At the r²SCAN level, an In atom (bonded to 5 O; 3.89 Å from the defect) at an O vacancy (charge 0; the missing O was bonded to 3 In and 1 Zn; nearest metals In at 2.1 Å, Zn at 2.1 Å, In at 2.1 Å, In at 2.4 Å and In at 3.8 Å) in amorphous indium zinc oxide with an atomic In:Zn ratio of 5:1 (remark: such values missed their lab check, which had only other elements; a learned potential made the glass; it may ionize in a larger cell) shows a quadrupole coupling constant C_Q of ¹¹⁵In of 149 MHz and a ηQ of 0.26.

According to r²SCAN, an In atom (bonded to 5 O; 3.96 Å from the defect) at interstitial H (charge +1; as a hydroxyl; nearest metals Zn at 2.4 Å, In at 2.6 Å, In at 2.8 Å, In at 2.8 Å and In at 3.4 Å) in amorphous indium zinc oxide with an atomic In:Zn ratio of 2:1 (remark: such values missed their lab check, which had only other elements; a learned potential made the glass; includes a lasting rearrangement of the glass) has a quadrupole coupling constant C_Q of ¹¹⁵In of 178 MHz and a ηQ of 0.35.

According to LAK on r2SCAN geometries, an In atom (neighbours O at 2.07, 2.11, 2.12, 2.22 and 2.52 Å; nearest metal Zn at 3.02 Å; 3.57 Å from the defect) at an O vacancy (charge +2; the missing O was bonded to 3 In and 1 Zn; nearest metals In at 2.1 Å, In at 2.4 Å, In at 2.7 Å, Zn at 2.8 Å and Zn at 3.4 Å) in amorphous In-Ga-Zn oxide (In:Ga:Zn = 2:1:3) (remark: such values missed their lab check, which had only other elements; a learned potential made the glass; includes a lasting rearrangement of the glass) has a quadrupole coupling constant C_Q of ¹¹⁵In of -226 MHz and a ηQ of 0.62.

At the r²SCAN level, an In atom (with a share of the trapped electrons; neighbours O at 2.17, 2.28, 2.36, 2.36 and 2.37 Å; nearest metal In at 2.85 Å; 2.47 Å from the defect) at interstitial H (charge -1; as a hydroxyl; nearest metals Zn at 2.3 Å, In at 2.5 Å, Zn at 2.5 Å, In at 2.7 Å and In at 3.0 Å) in In-Ga-Zn oxide (amorphous, 3:1:1 metal atomic ratio) (remark: such values missed their lab check, which had only other elements; a learned potential made the glass; metals trap two of the electrons, and in HSE06 such forms are almost never as stable as charge +1) shows a quadrupole coupling constant C_Q of ¹¹⁵In of -186 MHz and a ηQ of 0.61.

According to LAK on r2SCAN geometries, an In atom (bonded to 5 O at 2.05 to 2.34 Å) in amorphous indium gallium oxide with an atomic In:Ga ratio of 2:1 (defect-free, quenched sample 3) (remark: such values missed their lab check, which had only other elements; a learned potential made the glass) has a quadrupole coupling constant C_Q of ¹¹⁵In of -259 MHz.

According to HSE06 on r2SCAN geometries, an In atom (bonded to 6 O; 2.62 Å from the defect) at interstitial H (charge +1; as a hydroxyl; nearest metals Zn at 2.5 Å, Zn at 2.5 Å, In at 2.6 Å, In at 2.7 Å and In at 2.8 Å) in amorphous In-Ga-Zn oxide (In:Ga:Zn = 1:3:2) (remark: such values missed their lab check, which had only other elements; a learned potential made the glass; the sign means little, as η is near 1) has a quadrupole coupling constant C_Q of ¹¹⁵In of -149 MHz.

At the r2SCAN with semicore states level, an In atom (bonded to 5 O at 2.05 to 2.17 Å) in amorphous In-Ga oxide (In:Ga = 1:1) (defect-free, quenched sample 5) (remark: such values missed their lab check, which had only other elements; a learned potential made the glass; the sign means little, as η is near 1) shows a quadrupole coupling constant C_Q of ¹¹⁵In of -91 MHz.

According to LAK on r2SCAN geometries, an In atom (bonded to 5 O at 2.05 to 2.21 Å) in In2O3 with an amorphous structure (defect-free, quenched sample 5) (remark: such values missed their lab check, which had only other elements; a learned potential made the glass; the sign means little, as η is near 1) has a quadrupole coupling constant C_Q of ¹¹⁵In of 293 MHz.

According to HSE06 on r2SCAN geometries, an In atom (bonded to 4 O and 1 H; to 5 O without the defect; 1.87 Å from the defect) at interstitial H (charge -1; as H on metal; nearest metals In at 1.8 Å, In at 1.9 Å, In at 2.7 Å, In at 3.0 Å and Zn at 3.2 Å) in In-Ga-Zn oxide (amorphous, 3:2:1 metal atomic ratio) (remark: such values missed their lab check, which had only other elements; a learned potential made the glass; usually not the lowest form at this charge) has a quadrupole coupling constant C_Q of ¹¹⁵In of 318 MHz.

At the r²SCAN level, an In atom (bonded to 4 O; to 5 O without the defect; 2.36 Å from the defect) at an O vacancy holding one H (charge +1; as H on metal; the missing O was bonded to 3 In and 1 Ga; nearest metals Ga at 1.7 Å, In at 2.4 Å, In at 2.4 Å, In at 2.8 Å and Zn at 3.5 Å) in In-Ga-Zn oxide (amorphous, 5:1:6 metal atomic ratio) (remark: such values missed their lab check, which had only other elements; a learned potential made the glass) shows a quadrupole coupling constant C_Q of ¹¹⁵In of 266 MHz and a ηQ of 0.88.

At the LAK on r2SCAN geometries level, an In atom (bonded to 6 O at 2.07 to 2.33 Å) in amorphous indium zinc oxide with an atomic In:Zn ratio of 1:1 (defect-free, quenched sample 5) (remark: such values missed their lab check, which had only other elements; a learned potential made the glass) shows a quadrupole coupling constant C_Q of ¹¹⁵In of -212 MHz.

At the HSE06 on r2SCAN geometries level, an In atom (neighbours O at 2.09, 2.14, 2.20, 2.28 and 2.51 Å; H at 1.86 Å; nearest metal In at 3.06 Å; 1.86 Å from the defect) at an O vacancy holding one H (charge +1; as H on metal; the missing O was bonded to 3 In and 1 Ga; nearest metals In at 2.0 Å, In at 2.4 Å, Ga at 2.5 Å, In at 2.6 Å and In at 2.8 Å) in amorphous indium gallium oxide with an atomic In:Ga ratio of 3:1 (remark: such values missed their lab check, which had only other elements; a learned potential made the glass; includes a lasting rearrangement of the glass) shows a quadrupole coupling constant C_Q of ¹¹⁵In of 243 MHz and a ηQ of 0.55.

According to LAK on r2SCAN geometries, an In atom (bonded to 5 O; 3.48 Å from the defect) at an O vacancy holding one H (charge -1; as H on metal; the missing O was bonded to 3 In and 1 Zn; nearest metals In at 2.1 Å, In at 2.1 Å, Zn at 2.2 Å, In at 2.6 Å and Zn at 3.7 Å) in amorphous In-Ga-Zn oxide (In:Ga:Zn = 10:1:1) (remark: such values missed their lab check, which had only other elements; a learned potential made the glass; it may ionize in a larger cell; metals trap two of the electrons, and in HSE06 such forms are almost never as stable as charge +1) has a quadrupole coupling constant C_Q of ¹¹⁵In of -165 MHz.

According to HSE06 on r2SCAN geometries, an In atom (bonded to 5 O; 3.46 Å from the defect) at an O vacancy holding two H (charge 0; as two H on metals; the missing O was bonded to 1 In and 3 Zn; nearest metals Zn at 1.8 Å, In at 1.9 Å, Zn at 2.0 Å, Zn at 3.2 Å and Zn at 3.2 Å) in low-density amorphous InGaZnO4 (4.75 g/cm³) (remark: such values missed their lab check, which had only other elements; a learned potential made the glass; includes a lasting rearrangement of the glass) has a quadrupole coupling constant C_Q of ¹¹⁵In of 254 MHz.

According to HSE06 on r2SCAN geometries, an In atom (bonded to 5 O; to 6 O without the defect; 2.36 Å from the defect) at an O vacancy (charge +2; the missing O was bonded to 1 In, 2 Ga and 1 Zn; nearest metals In at 2.4 Å, Ga at 2.5 Å, Zn at 2.7 Å, Ga at 2.8 Å and Zn at 3.2 Å) in In-Ga-Zn oxide (amorphous, 1:4:1 metal atomic ratio) (remark: such values missed their lab check, which had only other elements; a learned potential made the glass; includes a lasting rearrangement of the glass) has a quadrupole coupling constant C_Q of ¹¹⁵In of -391 MHz.